Formula  Symmetry  Case  Functional  Remark  Density of states within about 0.2 eV of the Fermi level [states/eV per atom]
EuAu2Ge2(100) surface  I4/mmm  thickness t = 8.8 Å  r²SCAN  doubtful  0.839
Ti2Ta2Zn(100) surface  Fmmm  thickness t = 5.2 Å  HSE06  -  0.838
ScAlGe  P4/nmm  (100) surface, 7.7 Å film  BEEF-vdW  -  0.636
Mg2LaPd(100) surface  Cmcm  thickness t = 10.7 Å  PBEsol  -  0.771
Hf2Zn(100) surface  I4/mmm  thickness t = 11.2 Å  r2SCAN+SOC  -  0.916
LaCoIrGe2  I-4m2  -  GAM  -  0.556
Ni2SnAs(001) surface  Pmmn  thickness t = 6.5 Å  r²SCAN  doubtful  0.648
SrLa5Ag6  Cmmm  (100) surface, 8.0 Å film  WC  -  1.060